First-principles data

With DD-PBE0, we obtain for oxygen vacancy (V_O) in amorphous InGaZnO$_{4}$ quenched at 270 K/ps (structure 5, 168 atoms per cell) (remark: a learned potential made the glass; not checked against measurements; corrected for the glass's own relaxation; a lower path may be missing) a migration energy for long-range transport measured from the global-minimum site, charge state +2 of 0.97 eV.